{"compound": "amorphous MoO3 with an OH density of 4.1 nm⁻², as a model of native Mo oxide", "system": "HfCl4 adsorbed, slab cell with a surface area of 1.46 nm²", "method": "rev-vdW-DF2//r²SCAN+rVV10", "remark": "not checked against measurements; one patch of a glass that a learned potential made", "molecular adsorption energy (negative if bound) [eV]": -0.85}
{"compound": "polar orthorhombic (Pca21) Hf0.5Zr0.5O2 with La on 3.12% of the cation sites and Ta on 3.12% of the cation sites", "system": "zero stress, one Hf15Zr15LaTaO64 special quasirandom structure (SQS)", "method": "DFT-PBEsol", "remark": "not checked against measurements", "mean optical permittivity": 5.35}
{"compound": "bare (0001) face of ruthenium", "system": "methoxo(methyl)bis(methylcyclopentadienyl)hafnium adsorbed on a full inhibitor layer of pyridine (bound by pyridine → pyridine*; 2.5 per nm²), slab cell with a surface area of 1.57 nm²", "method": "r²SCAN+rVV10", "remark": "not checked against measurements", "molecular adsorption energy (negative if bound) [eV]": -0.92}
{"compound": "amorphous indium-gallium oxide (3:1 In:Ga)", "system": "In atom (bonded to 6 O; 3.58 Å from the defect) at interstitial H (charge +1; as a hydroxyl; nearest metals In at 2.7 Å, In at 2.8 Å, In at 2.8 Å, In at 3.0 Å and In at 3.0 Å)", "method": "HSE06 on r²SCAN geometries", "remark": "such values missed their lab check, which had only other elements; a learned potential made the glass; includes a lasting rearrangement of the glass; the sign means little, as η is near 1", "quadrupole coupling C_Q of ¹¹⁵In [MHz]": 215}